Ba2LaTi2O7 [I4/mmm]
functional: r2SCAN+U
states at the Fermi level: 0.090 per eV per atom